{"formula": "Li4Tb3ErTe8", "sg": "R-3m", "xc": "r2SCAN+rVV10", "ab-plane hole mass [mₑ]": 0.98, "m_h* (∥ c) [mₑ]": 0.31}
{"formula": "BaY2ZnO5", "sg": "Pnma", "xc": "DFT (r2SCAN)", "hole effective mass along [010] [mₑ]": 0.61, "hole eff. mass (a direction) [mₑ]": 0.98, "m_h* (∥ c) [mₑ]": 11}
{"formula": "SmDy3S6", "sg": "P21/m", "xc": "DFT (r2SCAN)", "effective hole mass 2° away from the [10−1] direction [mₑ]": 0.35, "hole effective mass along [010] [mₑ]": 1.5, "effective hole mass 3° away from the [101] direction [mₑ]": 2.0}
{"formula": "LiTlSrBr4", "sg": "P21/m", "xc": "r2SCAN+rVV10", "valence-band hole effective mass at an angle of 14° to c [mₑ]": 1.4, "hole effective mass along [010] [mₑ]": 1.6, "hole effective mass at 14° from the normal to the bc plane [mₑ]": 3.9}